With DFT-r2SCAN, we obtain for intermetallic TiVMn2Ga (I4mm) a volume of 14.5 Å³/atom.
Calculations on K4Li2Sm3H10 (I4/mmm) with DFT-PBE yield a volume of 20.0 Å³/atom.
With DFT-r2SCAN, we obtain for Ca2BN2 (C2/m) a volume of 14.7 Å³/atom.
Calculations on MnSbF8 (Cmmm) with r²SCAN+U+rVV10 yield a volume of 12.2 Å³/atom.